Calculated properties

Compound; Case; Method; Remark; Stable charge across the gap of amorphous In3GaZn2O8 [e]
near-interface Al_In in an a-Al2O3/a-In3GaZn2O8 stack; depth in a-Al2O3 = 0.1 Å, relative to interface 1; TASK; "one site in one model; shallow levels aren't counted"; 0.00